According to r2SCAN, a missing Al atom next to O in an interstitial position in Al$_{8}$Mo$_{3}$ (#12) (vacancy on the 4i Al site whose nearest neighbor is Al at 2.65 Å, cell with β = 101°) (remark: not checked against measurements) has an E$_{f}$ − E$_{f}$,min for O sites, Al-rich limit bounded by zero native defect formation energy of 3.09 eV, an E$_{f}$ − E$_{f}$,min for O sites, Mo-rich limit bounded by zero native defect formation energy of 0.54 eV and a relative formation energy of O (most stable site = 0) at chemical potentials midway between the two limits of 1.19 eV.